Computed values

Compound & Symmetry & Case & Functional & Remark & Top optical phonon [cm-1] \\
\hline
In2Al2N3Sb & Pm & -1.5% biaxial strain in the (100) plane & PBEsol & without LO-TO splitting & 717 \\
Li2Na2ZrS3Se & No. 1 & - & PET-OMat-S (machine-learned potential) & without LO-TO splitting & 379 \\
AuCu3Zn4 & No. 123 & - & r²SCAN & without LO-TO splitting & 209 \\
BaSrMgAs2 & No. 36 & - & MACE-MPA-0 (machine-learned potential) & without LO-TO splitting & 240 \\